Computed values

## SnS in P63mc
G0W0 with spin-orbit coupling results
calculated band gap Eg: 0.7 eV
measured: SnS (orthorhombic, Pnma): band gap = 1.08 eV

## K2AgBi in Cmcm
r²SCAN+rVV10 results
calculated band gap Eg: 1.2 eV

## RhIr3P2 (rhodium iridium phosphide) in I41md, No. 109
DFT (r2SCAN) results
calculated band gap Eg: 0.0 eV

## Tb2ZnS4 (terbium zinc sulfide) in Pnma, No. 62
hybrid DFT (HSE06) results
remark: 4f levels left out
calculated band gap Eg: 3.3 eV

## Ba24Zr3RuO31S in P4mm
DFT (r2SCAN) results
calculated band gap Eg: 1.3 eV

## BaIr2S4 in P21/m
hybrid DFT (HSE06) results
calculated band gap Eg: 2.2 eV

## RaSrTa2O7 (radium strontium tantalum oxide) in Immm, No. 71
hybrid DFT (HSE06) results
calculated band gap Eg: 3.8 eV

## Ag2BeSiTe4 in I-4
hybrid DFT (HSE06) results
calculated band gap Eg: 1.7 eV